Computed values

Formula  Space group  Theory  Theoretical bandgap [eV]
Mg4Nb2O9  P21/c  DFT-HSE06  5.10